Formula  System  Functional  Remark  A_iso(¹³⁹La) [MHz]  Axial component T of the ¹³⁹La A-tensor (A∥ = a_iso + 2T) [MHz]
hexagonal La2O3  Al_La–N_O, charge +2, spin 1/2, on the O site with 4 La at a mean 2.39 Å, about C1 symmetry, nucleus: La with 7 O at 2.33 to 2.82 Å and 1 N at 2.88 Å, 2.88 Å from the atom with the most spin  hybrid DFT (HSE06)  the isotropic part lacks core polarization  -17.1  4.26